Q: What does r²SCAN give for C in #227 (shear plane (110), shear direction [1-10], remaining stresses zero)?
A: The distance between the C-C neighbours that the load stretches most (at 17.5% shear strain) is 1.563 Å, the distance between the C-C neighbours that the load stretches most (at 21% shear strain) is 1.573 Å, the distance between the C-C neighbours that the load stretches most (at 24.5% shear strain) is 1.585 Å, the distance between the C-C neighbours that the load stretches most (at 28% shear strain) is 1.600 Å, the distance between the C-C neighbours that the load stretches most (at 31.5% shear strain) is 1.617 Å and the distance between the C-C neighbours that the load stretches most (at 35% shear strain) is 1.636 Å.

Q: What does r²SCAN give for V_N near the Al2O3/GaN(0001) interface (4.1 Å into the GaN from interface 1, the Ga face, (0001), of GaN against Al2O3, total charge +1, reaction: the N vacancy + H2 → 2 H on its cations) (remark: one path at one site in one model; the H2 is bound to the site; only H's modes are counted; not checked against measurements)?
A: The zero-point correction to the forward barrier (with hydrogen) is -0.075 eV, the zero-point correction to the forward barrier (with deuterium) is -0.053 eV, the zero-point correction to the reverse barrier (with hydrogen) is -0.017 eV, the zero-point correction to the reverse barrier (with deuterium) is -0.012 eV, the zero-point correction to the reaction energy (with hydrogen) is -0.059 eV and the zero-point correction to the reaction energy (with deuterium) is -0.042 eV.

Task: estimate the HSE06 + Boltzmann transport with a constant mean free path result for SnZr2C MAX phase in #194 (r2SCAN-optimized geometry) (remark: the same calculation in r2SCAN missed its lab check).
Answer: apparent carrier density from the size of the mean Hall coefficient at 295 K 3.55 ×10²² cm⁻³ and Hall mobility at 295 K per nm of mean free path 1.19 cm²/(V s)

Task: estimate the PBEsol on r²SCAN+rVV10 geometries result for a shorted capacitor of tetragonal (P42/nmc) ZrO2 (100) between Si-ended CoSi2(001) electrodes (8 cation planes thick, clamped to the polar phase's lattice, pseudocubic indices, fourfold axis in the plane along the polar phase's long axis, fluorite-type CoSi2 strained to fit the film, abrupt single-domain model) (remark: the same calculation in HSE06 missed its lab check; the film's middle turned polar).
Answer: electron barrier (mean of both interfaces) 1.27 eV and hole barrier (mean of both interfaces) 2.54 eV

Task: estimate the CCSD(T)//PBE0-D3(BJ) result for the gas-phase reaction NbCl5 → NbCl4 + Cl (remark: not checked against measurements).
Answer: reaction enthalpy at 298 K 274.9 kJ/mol

Q: What does r²SCAN give for Ir in #225 (relaxed [100] tensile loading at a fixed hydrostatic pressure of −2 GPa, stress and strain measured from equilibrium at that pressure)?
A: The transverse strain (perpendicular to the load and to [010], at 1% tensile strain) is -0.3 %, the transverse strain (perpendicular to the load and to [010], at 2.5% tensile strain) is -0.6 %, the transverse strain (perpendicular to the load and to [010], at 5% tensile strain) is -1.2 %, the transverse strain (perpendicular to the load and to [010], at 7.5% tensile strain) is -1.8 % and the transverse strain (perpendicular to the load and to [010], at 10% tensile strain) is -2.3 %.

Q: What does RPBE//r²SCAN+rVV10 give for the reaction triazole → C2H2N3* + H* (by N-H scission, on the surface's metal atoms; triazole = 1,2,4-triazole) on bare TiN(100) surface (1.16 nm² surface unit cell) (remark: not checked against measurements)?
A: The reaction energy (from the separated reactants to the adsorbed products) is -0.66 eV.

Task: estimate the HISS result for F on O's site in amorphous Ga2O3 (mean over sites, Fermi level at the conduction band minimum, against ½F2 and ½O2) (remark: a learned potential made the glass; not checked against measurements).
Answer: formation energy (charge +1) 0.91 eV and formation energy (charge -1) 0.16 eV

Q: What does r²SCAN+rVV10 give for single Rh atom on suspended single-layer 1T-PtSe2 with one V_Se in the top face (adsorption minimum, atom coming from beneath the sheet)?
A: The Bader charge of Rh is 0.24 e, the Hirshfeld moment of Rh is 0.81 μB, the net spin moment is 1 μB, the shortest Rh-Se distance is 2.32 Å and the shortest Rh-Pt distance is 2.69 Å.

Q: What does PBEsol ΔSCF on r²SCAN+rVV10 geometries give for a C atom (in C7H7O; bonded to H and 2 C; one of 5 alike) of reacted benzaldehyde (turned into C7H7O (with H from the slab, on Si)) on H–Si(100)(2×1) with one Si–H bond per dimer atom (surface coverage 0.85 nm⁻²) (remark: its lab check passed, but had no case like this; other products may be lower)?
A: The core-level C 1s binding energy (from the vacuum level of the adsorbate-free surface, calibrated to one measured line) is 289.14 eV.

Q: What does r²SCAN-D4/SMD//B3LYP-D4 give for the aqueous cleavage of the Si-Cl bond of SiCl2(OH)-Cl by F⁻ (3 further explicit waters, etchant at 1 mol/L, associative path) (remark: this method missed its lab check)?
A: The Gibbs energy barrier at 25 °C (largest rise from the reactants or any minimum reached first) is 33.6 kJ/mol and the log10 of the Eyring rate per bond in s⁻¹ (25 °C, 1 mol/L of etchant) is 6.9.

Q: What does r²SCAN + transition-state theory with r²SCAN vibrations give for ZrAl3 in #139 (D0_23 structure, 0.2 at.% excess Al) (remark: this method missed its lab check on diffusion in compounds; a lower path may exist)?
A: The Arrhenius activation energy at 300 °C of the net-transport (not tracer) diffusivity of whole formula units (along c) is 4.97 eV, the log10 of the net-transport (not tracer) diffusivity of whole formula units in cm²/s at 100 °C (along c) is -66.8, the log10 of the net-transport (not tracer) diffusivity of whole formula units in cm²/s at 300 °C (along c) is -43.4, the log10 of the net-transport (not tracer) diffusivity of whole formula units in cm²/s at 400 °C (along c) is -36.9, the prefactor of the net-transport (not tracer) diffusivity of whole formula units (along c) is 2 cm²/s and the activation volume of the net-transport (not tracer) diffusivity of whole formula units (along c) is 1.63 atomic volumes.

Q: What does detailed balance with unit sticking on r²SCAN+rVV10//rev-vdW-DF2 give for HI on the Si-terminated PtSi(011) surface (axes b < a < c) (remark: the same calculation in rev-vdW-DF2 missed its lab check on binding energies; some starts fell apart, so it may be short-lived)?
A: The log10 of the desorption rate constant in s⁻¹ (200 °C) is 11.5, the log10 of the desorption rate constant in s⁻¹ (300 °C) is 11.9 and the log10 of the desorption rate constant in s⁻¹ (400 °C) is 12.2.

Q: What does LDA give for a rutile TiO2/SnO2 (110) superlattice (1 and 3 cation planes in turn, stress-free, space group Pm, the ideal rutile cell's axes a ≤ b, single domain at 0 K and fixed strain) (remark: the same calculation in r2SCAN+rVV10 missed its lab check; undoped rutile TiO2 comes out much too soft)?
A: The lowest principal static permittivity is 16.4, the middle principal static permittivity is 17.2 and the highest principal static permittivity is 52.2.

Q: What does ωB97M-V//ωB97X-D3(BJ) give for the gas-phase ion-pair formation e⁻ + CF2I → CFI⁺ + F⁻ + e⁻ (remark: not checked against measurements)?
A: The thermochemical threshold energy at 0 K is 10.14 eV.

Task: estimate the HSE result for Hf0.5Zr0.5O2 (polar orthorhombic, Pca2_1) co-doped with La on 6.25% and Ge on 3.12% of cation sites, with charge-compensating vacancies on 1.56% of the O sublattice (zero stress, single Zr15Hf14La2GeO63 SQS, single domain, axis 1 ∥ long axis, axis 3 ∥ P (fluorite reference)) (remark: not checked against measurements).
Answer: elastic constant C11 295 GPa, elastic constant C22 374 GPa, elastic constant C33 376 GPa, elastic constant C23 128 GPa, elastic constant C13 98 GPa and elastic constant C12 118 GPa

Task: estimate the r²SCAN result for an aluminum–hydrogen defect pair (Al_Zr–H_i) in ZrHfO4 in #7 (atomically ordered alloy, global-minimum geometry for each charge state q) (remark: not checked against measurements).
Answer: relaxation volume (charge 0) -1.2 Å³, slope of the formation energy with tensile biaxial strain in the (001) plane (charge 0) 38 meV/% and slope of the formation energy with tensile strain under uniaxial stress along [100] (charge 0) -53 meV/%

Task: estimate the B2GP-PLYP-D3(BJ)//ωB97X-D3(BJ) result for dissociative electron ionisation of an isolated SeBr molecule into Se⁺, neutral Br and 2 outgoing electrons (remark: not checked against measurements).
Answer: thermochemical threshold energy at 0 K 11.87 eV

Q: What does r²SCAN on r²SCAN+rVV10 geometries give for a Zr atom (in C6H20HfN3O3Zr; bonded to 3 O, and to 2 O of the surface) of the adsorbed product of the step Zr-O-H* + Hf(NMe2)4 → Zr-O-Hf(NMe2)3* + HNMe2 (earlier: ZrCl4 binds at O-H and loses Cl as HCl, then H2O replaces the grafted group's Cl with OH, releasing HCl (three times)) on α-cristobalite SiO2(101) slab with single (Q3) silanols at a coverage of 4.9 nm⁻² (surface coverage 0.61 nm⁻²) (remark: the product may have lower forms; less sure, as electrons probably drifted into a level that the hole pulls down)?
A: The Bader charge of Zr (with the core hole, counting its charge) is 2.67 e and the adsorbate's gain of Bader electrons with the core hole (which overstates the charge transfer) is 0.30.

Task: estimate the r²SCAN + a Boltzmann size-effect model result for Al2NiSc in Cmcm ((010) top surface, current in that plane and perpendicular to [100], single crystal with fully diffuse surfaces) (remark: not checked against measurements; its bulk resistivity comes from a calculation that missed its lab check).
Answer: thin-film resistivity at 295 K (5 nm thick) 35.8 μΩ cm, thin-film resistivity at 295 K (10 nm thick) 30.7 μΩ cm and thin-film resistivity at 295 K (20 nm thick) 27.8 μΩ cm

Q: What does r²SCAN+rVV10//rev-vdW-DF2 give for MoO2* → MoO* + O* on Si-terminated tetragonal MoSi2(112) with 12.1 O/nm² preadsorbed (1.24 nm² surface supercell) (remark: the same calculation in rev-vdW-DF2 missed its lab check on clean surfaces' barriers; the surface itself rearranges; the layer rearranges into a higher form than its reference, and a lower one may exist; an adsorbed atom has sunk below the surface; the layer has a lower arrangement that the search missed; may include a further rebuilding of the surface; the products may have a lower form, or attract)?
A: The reverse activation barrier from the separately adsorbed products is 1.14 eV.

Q: What does PBEsol ΔSCF on r²SCAN+rVV10 geometries give for a surface Ru atom (bonded to H, 6 Al and 4 Ru; level with the adsorbate-free surface's top heavy atom; one of 2 alike) beside reacted SiH2Cl2 (split into ClSi (on Ru), 2 × H (on Ru) and Cl (on Al and Ru)) on bare RuAl(110) (coverage 1.00 per nm²) (remark: its lab check passed, but had no case like this; its calibration, in a metal, may not carry over; other products may be lower)?
A: The core-level Ru 3d5/2 binding energy (from the Fermi level, calibrated to one measured line) is 278.63 eV.

Q: What does r²SCAN ΔSCF give for Mg on Zn's site next to Sn on Zn's site in wurtzite ZnO in P63mc (charge +2, atom: Mg with 4 O at 1.93 to 2.03 Å, part of the defect) (remark: such values missed their lab check, which had only other elements; the frozen core may make Mg's shifts 10 to 20% too large)?
A: The core-level Mg 2p binding-energy shift (relative to Mg on Zn's site at charge 0) is 1.03 eV, the initial-state part of the Mg 2p shift (relative to Mg on Zn's site at charge 0) is 1.02 eV and the final-state (screening) part of the Mg 2p shift (relative to Mg on Zn's site at charge 0) is 0.01 eV.

Task: estimate the ωB97M-V without VV10//ωB97X-D3(BJ) result for gaseous Ru(dmae)2 (name: bis(2-dimethylaminoethoxo)ruthenium) (remark: not checked against measurements; a ground state's spin is unsure).
Answer: mean static electronic polarizability 23.6 Å³

Q: What does PBE0-D3(BJ)//ωB97X-D3(BJ) give for the gas-phase dissociative ionization e⁻ + MgH(OMe) → MgH + OCH3⁺ (rearranged) + 2 e⁻ (remark: not checked against measurements)?
A: The thermochemical threshold energy at 0 K is 11.22 eV.

Task: estimate the PBEsol on HSE06 geometries result for a vacancy on the oxygen sublattice in HfO2 in #29 (charge -1, spin 1/2, on the O site with 4 Hf at a mean 2.18 Å, about C1 symmetry, nucleus: Hf with 6 O at 2.10 to 2.22 Å, 3.31 Å from the atom with the most spin) (remark: the electron may be partly the host's own).
Answer: net spin on the atom (in its Voronoi cell) 0.172 electrons

Q: What does HISS give for V_N near the interface of SiO2 and Si3N4, with SiO2 on top (site in the amorphous Si3N4 film, 5.0 Å off interface 2, CN = 3 (Si)) (remark: one site in one model; the same calculation in HSE06 missed its lab check)?
A: The effective correlation energy U (charge 0) is -1.07 eV.

Q: What does RPBE at r²SCAN's lattice give for a carbon–hydrogen defect pair (C_O–H_i) in bixbyite In2O3 (charge -1, C1 symmetry, local vibrational mode: the highest of 4, mainly a stretch of C-H)?
A: The harmonic wavenumber is 2999 cm-1.

Q: What does PBEsol + Boltzmann transport with a constant mean free path give for β-Bi2Pd (r2SCAN-optimized geometry) (remark: not checked against measurements; without dispersion, so weakly bound layers or chains may lie too far apart; the lattice has imaginary phonons at 295 K in one or more functionals)?
A: The transverse orbital magnetoresistance Δρ/ρ (averaged over three axes, with field times mean free path at 100 T nm) is 1.2 %, the transverse orbital magnetoresistance Δρ/ρ (averaged over three axes, with field times mean free path at 1000 T nm) is 41 %, the longitudinal orbital magnetoresistance Δρ/ρ (averaged over three axes, with field times mean free path at 100 T nm) is 0.66 % and the longitudinal orbital magnetoresistance Δρ/ρ (averaged over three axes, with field times mean free path at 1000 T nm) is 19 %.

Q: What does rev-vdW-DF2 give for CH3CH2CH(a) → CH3CH2C(a) + H(a) on NiSi(111)-Ni/Si?
A: The C-H distance in the transition state (breaking bond) is 1.76 Å, the magnitude of the transition state's imaginary frequency (rigid slab) is 1047 cm-1, the net Bader charge on the adsorbate in the transition state is -1.70 e and the zero-point correction to the forward barrier is -0.17 eV.

Task: estimate the ωB97M-V//ωB97X-D3(BJ) result for the gas-phase dissociative ionization e⁻ + HfCl3(NEt2) → HfCl2(NEt2)⁺ (rearranged) + Cl + 2 e⁻ (remark: not checked against measurements).
Answer: thermochemical threshold energy at 0 K 11.64 eV

Q: What does ωB97M-V//ωB97X-D3(BJ) give for the breakup of the free negative ion IrO2Br2⁻ into IrO2Br⁻ and Br fragments (remark: not checked against measurements; unsure, as CCSD(T) disagrees)?
A: The dissociation energy at 0 K is 2.29 eV.